First-principles data

When the reaction La-O-H* + SiH(NMe2)3 → La-O-SiH(NMe2)2* + HNMe2 (next cycle's ligand exchange; following O-H* + LaCp3 → O-La(C5H5)2* + CpH and then O-La(C5H5)2* + H2O → O-La(C5H5)(OH)* + CpH and then O-La(C5H5)(OH)* + H2O → O-La(OH)2* + CpH; the grafted La is bonded to two O and two OH of the surface) on α-cristobalite SiO2(101) with 4.9 single silanols per nm² (1.63 nm² cell) is calculated with r²SCAN+rVV10 (remark: the reference surface relaxed to a lower form; the starting fragment isn't quite the equation's), the change in the cell's outward dipole (after the step, with any gaseous product gone, from the surface before the step) is 0.56 e Å.